{"compound": "tetragonal MgO10SnZn8", "space_group": "P-4", "method": "DFT (PBE)", "remark": "doubtful: it includes the strain energy of another functional's geometry", "energy of mixing from MgZn4O5 and SnZn4O5 in the I-4 structure [meV/atom]": 0.960}
{"compound": "rhombohedral GaInTe2", "space_group": "R-3m", "system": "substitutional Pd impurity at the In site (PdIn), 1 out of 7", "method": "DFT (r2SCAN)", "density of states within about 0.4 eV of the Fermi level [states/eV per atom]": 0.347}